compound & space group & case & method & remark & result \\
\hline
CH$_{2}$C(CH)CH$_{2}$(ads) on NiAl(100) with Al termination & - & - & r2SCAN+rVV10//rev-vdW-DF2 & the same calculation in rev-vdW-DF2 missed its lab check & formation energy ΔE$_{f}$ with respect to gaseous CH$_{4}$ and H$_{2}$ 2.42 eV \\
α-cristobalite SiO2(101) with 4.9 single silanols per nm² & - & C atom (in C8H21HfN2S; bonded to 2 H, N and C; one of 4 alike) of the adsorbed product of the step O-Hf(NEt2)3* + H2S → O-Hf(NEt2)2(SH)* + HNEt2 (earlier: Hf(NEt2)4 binds at O-H and loses NEt2 as HNEt2), coverage 0.61 per nm² & HSE06 ΔSCF on r2SCAN+rVV10 geometries & not checked against measurements; the product may have lower forms & core-level C 1s binding-energy shift (relative to C bonded to 2 H, N and C in gaseous Hf(NEt2)4, a mean over 8 such atoms) -0.19 eV \\
3C-SiC (F-43m) containing 1.5×10²¹ cm⁻³ of substitutional Mg_C (3.12% of the C sublattice) & - & neutral impurities periodically arranged on sites of 3m symmetry, undoped crystal's r2SCAN cell dimensions, no spin-orbit interaction & r²SCAN & not checked against measurements; another form is close in energy, and other methods may prefer it; the conduction band edge is ill-defined & doping-induced shift of the lowest level of the split conduction band edge -0.275 eV; Bloch spectral weight of the lowest-lying level of the split CB edge 26 %; change in energy on doping of the second-lowest level arising from the conduction band edge splitting 0.037 eV; spectral weight of the second-lowest CBM-derived level 39 %; shift of the third-lowest component of the split CBM relative to the undoped CBM 0.078 eV; percentage spectral weight of the third-lowest split CBM level 31 % \\
amorphous InGaZnO_x (In/Ga/Zn molar ratio 1/1/2) & - & O atom (neighbours Ga at 1.84 Å (which has 3 O), In at 2.09 Å (5 O), Zn at 2.16 Å (4 O), In at 2.39 Å (7 O); 2.54 Å from the defect) at an O vacancy holding one H (charge -1; as H on metal; the missing O was bonded to 1 In, 1 Ga and 1 Zn; nearest metals Ga at 1.7 Å, In at 2.2 Å, Zn at 2.4 Å, Zn at 3.1 Å and Zn at 3.2 Å) & r2SCAN ΔSCF & not checked against measurements; a learned potential made the glass; it may ionize in a larger cell; metals trap two of the electrons, and in HSE06 such forms are almost never as stable as charge +1; without the cell's charged background, about 0.2 eV higher per unit of positive charge & O 1s chemical shift in binding energy, referenced to the average of all O sites in the defect-free film -0.51 eV \\
fluorinated bixbyite Y2O3(111), with 3.1 F per nm² & - & reaction Y* + 3 F* + 3 CH3OH(g) → Y vacancy + Y(OCH3)3(g) + 3 HF(g) at a top Y atom (originally bonded to 3 O and 3 F), 1.94 nm² cell & rev-vdW-DF2//r2SCAN+rVV10 & r2SCAN+rVV10 missed its lab check on which materials etch & overall reaction energy per atom removed 9.56 eV \\
surface step Ni(CO)(ads) → Ni(ads) + CO(ads) on Ni$_{2}$Al$_{3}$(10$\bar{1}$1) with Al termination & - & - & harmonic transition-state theory on RPBE//rev-vdW-DF2 & - & log10 of the rate constant of the forward reaction in s⁻¹ at 200 °C 3.0; log10 of the rate constant of the forward reaction in s⁻¹ at 300 °C 4.7; log10 of the rate constant of the forward reaction in s⁻¹ at 400 °C 5.9; log10 of the site-normalized backward rate constant in s⁻¹ at unit coverages, 300 °C 12.9 \\
solution-phase hydrolysis, assisted by acetic acid, of the Si-N bond of Si(NHSiH$_{3}$)$_{2}$(OH)-NHSiH$_{3}$ as a cluster model of silicon nitride & - & associative pathway, 3 additional explicit waters, etchant concentration 1 mol/L & LC-ωPBE-D3(BJ)/SMD//B3LYP-D4 & this method missed its lab check; in ωB97M-V/SMD it lies below a neighboring minimum, so is no barrier from that side & Gibbs free energy of TS2 (Si–N bond cleavage) relative to the separated reactants at 25 °C 27.6 kJ mol⁻¹ \\
Ru(dmbd)(CO)3 adsorbed on Al-terminated RuAl(100) precovered with 6.2 CH3 per nm² & - & 1.61 nm² cell, dmbd: 2,3-dimethylbutadiene & rev-vdW-DF2 & - & shortest O-Al distance (adsorbate O, surface Al) 2.03 Å; longest Ru-C bond length in the adsorbate 2.24 Å; r$_{max}$(C–C), adsorbate-internal bonds 1.50 Å; longest C-O bond length in the adsorbate 1.18 Å \\
gaseous VCl2 & - & name: vanadium dichloride & binary-encounter-Bethe (BEB) theory on G0W0 levels//ωB97X-D3(BJ) & not checked against measurements & σ$_{max}$ (total electron-impact ionization) 10.6 Å²; electron energy at the peak of the ionisation cross section 72 eV \\
non-crystalline Ga-Zn oxide of metal composition Ga:Zn = 2:1 & - & O atom (bonded to 2 Ga and 1 Zn; to 2 Ga and 2 Zn without the defect; 3.85 Å from the defect) at interstitial H (charge +1; as a hydroxyl; nearest metals Zn at 2.4 Å, Zn at 2.5 Å, Ga at 2.6 Å, Zn at 2.7 Å and Ga at 3.0 Å) & HSE06 on r2SCAN geometries & such values missed their lab check; a learned potential made the glass; includes a lasting rearrangement of the glass & ¹⁷O quadrupolar coupling constant C_Q 3.96 MHz \\
V segregated at the Σ5 (310)[001] symmetric tilt grain boundary in fcc Cu & - & site of lowest segregation energy, one solute atom per 0.81 nm² & r²SCAN & - & solute-to-nearest-Cu distance for the V solute 2.65 Å; atoms-in-molecules (AIM) charge of the V solute atom 1.07 e; on-site moment of the V solute by Hirshfeld population analysis 2.43 μB; Voronoi polyhedral volume of the V solute atom 14.7 Å^3 \\
amorphous-phase Ga$_{2}$O$_{3}$ & - & Ga atom (bonded to 5 O; 2.71 Å from the defect) at an O vacancy holding two H (charge +2; as one H on metal and a hydroxyl; the missing O was bonded to 3 Ga; nearest metals Ga at 1.9 Å, Ga at 2.3 Å, Ga at 2.5 Å, Ga at 2.7 Å and Ga at 2.9 Å) & HSE06 on r2SCAN geometries & such values missed their lab check; a learned potential made the glass & ⁷¹Ga quadrupole coupling C_Q (eQV_zz/h) 21.5 MHz \\
BH$_{3}$* → BH$_{2}$* + H* step on an Ir(111) slab with 2.5 Me-amd per nm² already adsorbed & - & 1.61 nm² cell, Me-amd: N,N'-dimethylacetamidinate & optB88-vdW//rev-vdW-DF2 & the same calculation in rev-vdW-DF2 missed its lab check on clean surfaces' barriers; no saddle was found on the path; further bonds break past the saddle; the top lies below the separated reactants or products & energy barrier of the proposed pathway from the adsorbed reactant 0.00 eV; maximum energy along the proposed path relative to the separately adsorbed products -0.06 eV \\
bare monoclinic HfO2(-111) & - & one impact of a neutral 50 eV Ar atom, incident at 30° from the normal, on a line that passes 0.55 Å from Hf 1.2 Å below the top and 1.68 Å from O 0.6 Å below the top, slab at 0 K, at the moment of the greatest force on the projectile & r2SCAN molecular dynamics & one trajectory, not a mean & F$_{projectile}$ 128.6 eV/Å; internuclear distance between the projectile and the closest Hf atom 1.41 Å; depth of the incident particle beneath the highest host atom (negative when above) -0.05 Å; projectile kinetic energy 7.63 eV \\
Ga segregated at the Σ5 (210)[001] symmetric tilt grain boundary in bcc Mo & - & area per solute atom of 0.89 nm² & PBEsol & the same calculation in r2SCAN missed its lab check & segregation energy at the most stable site, relative to a substitutional site in bulk Mo (negative = favorable segregation) -0.60 eV \\
cubic La2O3 & Ia-3 & Pt on La's site, on the 24d site with 6 O neighbours at a mean 2.45 Å, with the pure elements as reservoirs & rev-vdW-DF2 with HSE06 band edges & not checked against measurements & E$_{form}$ (E$_{F}$ at midgap) 8.84 eV; thermodynamically stable charge state at E$_{F}$ = E$_{VBM}$ + E$_{g}$/2 -1 e \\